Computed values

crystal & symmetry & system & method & calculated smallest direct gap [eV] & largest spin moment on one atom [μB] \\
\hline
cubic AlCr & Fd$\bar{3}$m & +3% (110) biaxial strain & HISS & 1.882 & 3.374 \\